Simulation summary

* rearranged bare β-Si3N4(0001) after HF adsorption to a coverage of 9.3 nm⁻², 1.50 nm² supercell: r2SCAN+rVV10 (remark: a rebuilt layer, which a real surface needn't reach; from a provisional projection) mean ICOHP for H-N pairs where the added H binds to 1 N -8.86 eV, ICOBI-derived mean bond order of H–N bonds formed by added H having 1 N in the first coordination shell 0.84
* NH2/NH3-terminated AlN(0001) (3:1, one ligand on every top Al) after HCl adsorption at 8.0 nm⁻², 1.00 nm² supercell: r2SCAN+rVV10 (remark: from a provisional projection; the polar slab has an unscreened field) mean ICOHP for H-N pairs where the added H binds to 1 N -8.37 eV, ICOBI-derived mean bond order of H–N bonds formed by added H having 1 N in the first coordination shell 0.77